LDA gives hexagonal Ti (P6/mmm) a mass per unit volume of 5.032 g/cm3, a mean nearest-neighbour distance of 2.634 Å, a lattice parameter a of 4.445 Å, a c lattice constant of 2.769 Å and an avg. 1NN shell distance (Ti site) of 2.833 Å. Experiment gives it a = 4.625, c = 2.813 Å (ω, hexagonal, 298 K). Experiment gives Ti (phase not stated) a density of 4510 kg/m³ (100 K).